First-principles data

## perovskite Ti3AlC
DFT (PBEsol) results
density of states within about 0.4 eV of the Fermi level: 0.655 states/eV per atom

## beta-Ta2N, Co_Ta, sublattice concentration 1/18
r²SCAN+rVV10 results
density of states within about 0.4 eV of the Fermi level: 0.360 states/eV per atom
spin polarisation near the Fermi level: -6.86 %
net spin moment of the cell: 2.355 μB
largest spin moment on one atom: 1.912 μB

## Hf6In5Sb in Cmmm, No. 65
DFT (PBEsol) results
density of states within about 0.4 eV of the Fermi level: 0.627 states/eV per atom
shear modulus (Hill average): 44.29 GPa
Young's modulus (Hill average): 116.8 GPa
Poisson's ratio (Hill average): 0.319
longitudinal speed of sound in a polycrystal: 3.776 km/s
transverse speed of sound in a polycrystal: 1.948 km/s

## SnTe2 in Pa-3, Sb substituting for Te, 1 in 16
DFT (PBEsol) results
remark: doubtful: the average over energy may be far from the value at the Fermi level itself, and can even change the other way
density of states within about 0.4 eV of the Fermi level: 0.328 states/eV per atom

## La3Pd in Cmcm, No. 63, La_Pd⁰, 24-atom supercell
HSE06 hybrid DFT results
density of states within about 0.4 eV of the Fermi level: 1.027 states/eV per atom

## Ti3CuAl2 in P2/m, No. 10, Ni_Cu, sublattice concentration 1/4
DFT-LDA results
density of states within about 0.4 eV of the Fermi level: 0.999 states/eV per atom

## delafossite PtCoO2, Ge_Co, sublattice concentration 1/7
r2SCAN meta-GGA results
density of states within about 0.4 eV of the Fermi level: 0.379 states/eV per atom

## Ca3Al4Sn2 in P31m, No. 157
HSE06 hybrid DFT results
density of states within about 0.4 eV of the Fermi level: 0.282 states/eV per atom